First-principles data

PBE0-D3(BJ) on r2SCAN+rVV10 geometries run on a-Ta2O5, one H2O molecule, at one cell's bottleneck, in a ring of 6 Ta and 6 O atoms, centred 2.34 Å from the nearest atom of the undisturbed glass, closest contact H to O 1.69 Å (remark: not checked against measurements; a learned potential made the glass; for the intact gas, which may also react with the glass) finished: E_a for permeation (highest transition state on the easiest route through the glass vs. the free gas) = -0.02 eV, overall diffusion barrier along the optimal minimum-energy path (MEP) through the glass, referenced to the lowest-energy site = 1.25 eV
ωB97X-D3(BJ) run on gaseous CH2FCN⁺, doublet, cation of: fluoroacetonitrile finished: bond length r(C-F) = 1.323 Å, bond length r(C-H) = 1.126 Å, R_C–C = 1.425 Å, bond length r(C-N) = 1.193 Å
r2SCAN+rVV10 run on adsorbate-free Mo(110), band of the up-and-down vibration of H bonded to three Mo (mixed with the in-plane vibration of H bonded to three Mo; one mode per cell) at the reacting site after the step NH3 → NH2* + H* (NH3 dissociates at a bond to H), 1.1 nm² cell (remark: such values missed their lab check in r2SCAN+rVV10; the product may have lower forms) finished: harm. freq. = 1205 1/cm, ω_harm (D in place of H) = 853 1/cm
ωB97M-V//ωB97X-D3(BJ) run on gaseous As(OEt)2, name: diethoxoarsenic finished: As(4p) character of the hole left by vertical ionisation = 80 %, O(2p) character of the hole left by vertical ionisation = 15 %, RMS radius of the vertically ionized orbital = 1.6 Å
LDA run on Si:Hf0.5Zr0.5O2 in the antipolar Pbca phase, 9.38 cation% Si, stress-free, one quasi-random Zr15Hf14Si3O64 cell (remark: not checked against measurements) finished: ΔE vs. Pca2_1 = 23.6 meV per formula unit
HSE06 on r2SCAN geometries run on bulk ZnO (P63mc) in which scandium occupies 2.78% of the zinc positions (impurity density 1.2×10²¹ cm⁻³), periodic array of neutral dopants, at the undoped r2SCAN lattice, no spin-orbit coupling (remark: not checked against measurements) finished: n/N_D = 1, calculated band gap of the pristine host = 2.514 eV
r2SCAN ΔSCF run on ZB InP, B dopant on an In site, charge 0, atom: P with 1 B at 2.08 Å and 3 In at 2.62 Å, 2.1 Å from the defect (remark: such values missed their lab check, which had only other elements; one k-point can split like atoms by about 0.3 eV) finished: P 2p core-level shift (CLS) referenced to the ideal bulk crystal = 0.36 eV, initial-state contribution to the P 2p core-level shift relative to the perfect crystal = 0.37 eV, core-hole screening component of the phosphorus 2p XPS chemical shift vs. the defect-free crystal = -0.01 eV
transition-state theory on ωB97M-V//PBE0-D3(BJ) run on gas-phase reaction SiF3(OiPr) → SiHF3 + Me2CO (remark: not checked against measurements) finished: log10 of the high-pressure-limit rate constant in s⁻¹ at 200 °C = -18.8, log10 of the high-pressure-limit rate constant in s⁻¹ at 300 °C = -13.2, log10 of the high-pressure-limit rate constant in s⁻¹ at 400 °C = -9.3
optB88-vdW//rev-vdW-DF2 run on O loss from CoO(MeC(NMe)2)* on Co(0001) giving Co(MeC(NMe)2)* + O*, Me-amd: N,N'-dimethylacetamidinate (remark: this method puts whole depositions too far uphill) finished: reaction energy with each species adsorbed separately = 0.17 eV
one-shot HSE06 on r2SCAN+rVV10 orbitals and geometries run on isolated slab with 8 metal-atom layers built from bulk P21/c ZrO2 in the (110) orientation, with 1 HCl taken up on each face per 39 Å² cell (remark: this method missed its lab check; sensitive to the arrangement of H; the k-mesh can miss a band edge) finished: E_vac − E_VBM(bulk) averaged over both surfaces = 8.87 eV
binary-encounter-Bethe (BEB) theory on Hartree-Fock orbitals with an ωB97M-V threshold run on gaseous BMe2(NEtMe), name: (ethylmethylamino)dimethylborane (remark: not checked against measurements) finished: σ_max (total electron-impact ionization) = 17.9 Å², energy of the electron-impact ionisation cross-section maximum = 76 eV
PBE0-D3(BJ)//ωB97X-D3(BJ) run on gas-phase dissociative ionization e⁻ + SnMe3F → SnMe3⁺ + F + 2 e⁻ (remark: not checked against measurements) finished: thermochemical reaction threshold ΔE(0 K) = 11.48 eV
ωB97X-D3(BJ) run on gaseous TaCl5(PH3), name: pentachloro(phosphine)tantalum finished: θ_max(Cl–Ta–P) = 176 degrees
r2SCAN-D4/SMD//B3LYP-D4 run on aqueous oxidation of the Si-Si bond of Si(OSiH3)(SiH3)2-SiH3 (a cluster model of silicon under its native oxide) by peracetic acid, 3 further explicit waters, etchant at 1 mol/L, multistep oxidation (remark: this method missed its lab check) finished: ΔG‡ at 25 °C (maximum rise in G from the reactants or any prior minimum) = 62.4 kJ/mol, log10 k (Eyring, per bond, k in s⁻¹, 25 °C, 1 M etchant) = 1.9
ωB97X-D3(BJ) run on transition state of the gas-phase protolysis Si(CH3)3(N(CH3)2) + HI → SiI(CH3)3 + HN(CH3)2, singlet path, step 2 of 2 finished: H-N internuclear distance for the bond formed in going from reactants to products = 1.02 Å, hydrogen-nitrogen bond order from Mayer analysis for the bond that the reaction forms = 0.91
B2GP-PLYP-D3(BJ)//ωB97X-D3(BJ) run on gas-phase dissociative ionization e⁻ + Si(O)Me2 → Si(O)Me⁺ + CH3 + 2 e⁻ (remark: not checked against measurements) finished: thermochemical reaction threshold ΔE(0 K) = 11.65 eV
RPBE run on O segregant at the coincidence interface between Rh(111) and β-Si3N4(0001), one solute atom per 1.56 nm², matched at 25:3 surface cells, rotated by 30°, Si3N4 strained by 2% and 2% (remark: not checked against measurements; an idealized interface, with no sites tried inside the Si3N4) finished: minimum segregation energy over all sites, relative to an interstitial site in bulk Rh (negative if bound) = -2.62 eV
r2SCAN+rVV10 run on bare TiN(100), reaction [C4H9O3P]H* + HfCl4 → [C4H9O3P]HfCl3* + HCl at a full inhibitor layer of butylphosphonic acid (bound by BuPO3H2 → PC4H10O3* + ½ H2; 5.6 per nm²), less one molecule per cell,, 1.78 nm² cell (remark: not checked against measurements; an unconfirmed saddle) finished: transition-state level, with the zero of energy at the separated reactants = 1.21 eV, reaction barrier from the adsorbed state = 1.69 eV
rev-vdW-DF2 run on α-cristobalite SiO2(101) with a surface NH2 density of 4.9 nm⁻², band of the antisymmetric Si-C stretch of CH3 bonded to Si (mixed with the rock of CH3 bonded to Si; motion of the slab's own bonds; the lower in wavenumber of 2 such; one mode per cell) at the reacting site after the step N-H* + SiMe3(NMe2) → N-SiMe3* + HNMe2, 1.6 nm² cell (remark: not checked against measurements; one of several forms of this termination; the product may have lower forms; less sure, as it couples to atoms that were held) finished: out-of-plane IR intensity per cell = 0.2 km/mol
r2SCAN run on diffusion of the Si vacancy along the coincidence interface of B20 CoSi(001) with Ru(0001), matched at 5:15 surface cells, rotated by 11.6°, Ru strained by 2.5% and -1.4% (remark: this method missed its lab check; an idealized interface; the host has moments that may be an artifact; not relaxed in its magnetic state; the interface was relaxed in a higher electronic state) finished: point-defect segregation energy from bulk CoSi (negative if exothermic) = -0.90 eV
RPBE//rev-vdW-DF2 run on Si3H8(a) → SiH3SiHSiH3(a) + H(a) on Si-terminated C54-TiSi2(111) with 8.8 atoms/nm² of predeposited Si, 1.36 nm² cell (remark: the clean surface was searched harder than the layer; it binds differently on the clean surface; the clean surface's value is doubtful) finished: transition-state energy relative to that on the clean surface, both referenced to the gas phase = 0.99 eV
HSE06 on r2SCAN geometries run on amorphous InGaZnO4 of low density (5.53 g/cm³), O atom (of a hydroxyl; neighbours Zn at 1.96 Å (which has 5 O), In at 2.14 Å (5 O); H at 0.987 Å; 0.99 Å from the defect) at interstitial H (charge -1; as a hydroxyl; nearest metals Zn at 2.3 Å, In at 2.6 Å, Zn at 2.9 Å, In at 2.9 Å and Ga at 2.9 Å) (remark: such values missed their lab check; a learned potential made the glass; metals trap two of the electrons, and in HSE06 such forms are almost never as stable as charge +1) finished: ¹⁷O quadrupole coupling C_Q (eQV_zz/h) = -5.18 MHz, quadrupolar asymmetry = 0.76
PBEsol on r2SCAN geometries run on MIM structure with a monoclinic HfO2(010) dielectric, TiN(001) electrodes and 3.7 × 10¹⁴ cm⁻² of excess O, Al on N's site (2.4 Å into the monoclinic HfO2(010) from the electrode's outer plane; nearest its centre are Al at 0.0 Å, O at 1.8 Å and O at 1.9 Å) in a stack (remark: atoms' shifts narrowly missed their lab check; one small model of the interface; includes a wider rearrangement of the stack; atoms move off their sites) finished: defect-induced initial-state O 1s CLS of a single atom at 1.8 Å from the centre of the defect = -0.31 eV, defect-induced ΔE_B(O 1s) (initial state, one atom 1.9 Å from the defect center, 3rd highest of 3 distinct values there) = 0.48 eV, defect-induced O 1s BE shift without final-state effects (one atom 1.9 Å from the defect center, 2nd highest signed value of the 3 site types there) = 0.57 eV, defect-induced ΔE_B(O 1s) (initial state, one atom 1.9 Å from the defect center, highest of 3 distinct values there) = 0.68 eV, defect-induced initial-state O 1s CLS of a single atom at 2.0 Å from the centre of the defect = 0.50 eV, defect-induced initial-state Hf 4f binding-energy shift for one atom 3.0 Å from the defect center (lower-valued of 2 site types at that distance) = 0.19 eV
HSE06 run on dysprosium oxide Dy2O3 (Ia-3, no. 206), Zr dopant on a Dy site, on the 8a site with 6 O neighbours at a mean 2.28 Å (remark: a lower state may be missing; this method missed its lab check on levels) finished: ZPL energy for hole capture by the 0 charge state = 5.08 eV, relaxation energy for hole capture in charge state 0 = 1.19 eV, average phonon energy for hole capture in charge state 0 = 55 meV, lower limit of the Huang-Rhys parameter for hole capture at q = 0 = 21.6, classical hole capture barrier (q = 0) = 3.19 eV, free-to-bound emission peak (radiative hole capture, initial q = 0) = 3.89 eV
r2SCAN ΔSCF on r2SCAN+rVV10 geometries run on hydroxylated monoclinic HfO2(-111) surface (2.3 terminal OH/nm², 2.3 bridging OH/nm²), Mo atom (in F5Mo; bonded to 5 F, and to 2 O of the surface) of the adsorbed product of the step O-H* + MoF6 → O-MoF5* + HF, coverage 0.76 per nm² (remark: its lab check passed, but had no case like this; its calibration, in a metal, may not carry over; the product may have lower forms; less sure, as electrons probably drifted into a level that the hole pulls down; functionals disagree widely; less sure for a transition metal in a compound) finished: Mo 3d5/2 XPS binding energy referred to the vacuum level of the surface before adsorption and calibrated to a single measured peak = 239.06 eV
r2SCAN-D4//ωB97X-D3(BJ) run on the gas-phase dissociation Mg(NH2)(OtBu) → Mg(NH2) + OtBu (remark: not checked against measurements) finished: BDE at 0 K = 3.93 eV
LAK on r2SCAN geometries run on amorphous In-Ga-Zn-O (In:Ga:Zn = 4:2:3), O atom (bonded to 1 In, 1 Ga and 1 Zn at 1.85 to 2.08 Å), defect-free, quenched sample 2 (remark: such values missed their lab check; a learned potential made the glass) finished: ¹⁷O quadrupole coupling C_Q (eQV_zz/h) = 3.88 MHz
transition-state theory on r2SCAN+rVV10 run on N/Cu(110) (single adatom) (remark: this method missed its lab check on barriers) finished: site-to-site jump frequency per path along the second-easiest direction at 25 °C = 1.4e-05 s⁻¹, site-to-site jump frequency per path along the second-easiest direction at 100 °C = 0.054 s⁻¹, site-to-site jump frequency per path along the second-easiest direction at 250 °C = 640 s⁻¹, site-to-site jump frequency per path along the second-easiest direction at 400 °C = 110000 s⁻¹
ωB97M-V//ωB97X-D3(BJ) run on the gas-phase dissociation Te(NHMe)2⁻ → Te(NHMe)⁻ + NHMe (remark: not checked against measurements) finished: 0 K dissociation energy = 0.65 eV
HSE06 on r2SCAN geometries run on amorphous In-Ga-Zn-O (In:Ga:Zn = 1:3:2), O atom (neighbours Zn at 1.93 Å (which has 4 O), Zn at 2.05 Å (4 O), In at 2.07 Å (4 O), Zn at 2.39 Å (5 O); 2.74 Å from the defect) at interstitial H (charge 0; as H on metal; nearest metals In at 2.2 Å, Ga at 2.7 Å, Ga at 2.9 Å, Zn at 3.0 Å and Zn at 3.0 Å) (remark: a learned potential made the glass; this form is never the stable one in HSE06) finished: ¹⁷O Fermi contact term = -6.3 MHz, principal value of A(¹⁷O) with the smallest magnitude = 5.7 MHz, ¹⁷O hyperfine principal value (intermediate in magnitude) = 5.8 MHz, ¹⁷O hyperfine tensor eigenvalue of greatest magnitude = -30.3 MHz
ωB97M-V//r2SCAN+rVV10 run on hydroxyl-terminated β-Ga2O3(010), 5.8 terminal OH and 5.8 bridging OH per nm², reaction O-ZnEt* + H2O → O-Zn(OH)* + C2H6 (co-reactant's ligand exchange; following O-H* + ZnEt2 → O-ZnEt* + C2H6; the grafted Zn is bonded to one O and two OH of the surface), 1.37 nm² cell (remark: not checked against measurements) finished: adsorption energy before reaction (negative if bound) = -0.78 eV, E(separated products) − E(separated reactants) = -1.11 eV, reaction energy from separated reactants to separated products, best site found = -1.21 eV, ΔE_rxn from the separated reactants to the adsorbed products, prior to desorption = -1.37 eV, E_des of the gaseous product = 0.26 eV
rev-vdW-DF2//r2SCAN+rVV10 run on amorphous Si3N4, surface groups: 4.3 NH2/nm² + 4.3 NH/nm², tricarbonyl(2,3-dimethylbutadiene)ruthenium adsorbed on a full inhibitor layer of acetic acid (bound by AcOH + NH2* → C2H3O2* + NH3; 4.3 per nm²), 1.16 nm² cell (remark: not checked against measurements; one patch of a glass that a learned potential made; the slab has a lower form) finished: adsorption energy for molecular (undissociated) adsorption, negative if favourable = -0.61 eV